Simulation summary

Compound  Symmetry  System  Functional  Remark  Result
MgAlB4  Immm, no. 71  neutral Mg vacancy defect (Vac_Mg), 24-atom supercell  DFT (r2SCAN)  -  average DOS within approximately ±0.4 eV of the Fermi level 0.187 states/eV per atom
Sr3SeTe2  P-6m2, no. 187  neutral Sr vacancy defect (Vac_Sr) (next to 3 Se and 3 Te), 24-atom supercell  DFT (r2SCAN)  doubtful: the moment doesn't fit the electron count, so bands are partly filled on this k-mesh  M_tot per cell 1.442 μB; maximum local spin moment 0.190 μB
Fe3Ni4  C2/m, no. 12  -  EAM (force field)  -  volume per atom 10.7 A^3/atom
MnP-type NiSi(001)  -  slab thickness = 11.0 Å  DFT (PBE)  doubtful: it includes the strain energy of another functional's geometry  specific surface energy 1.86 J/m²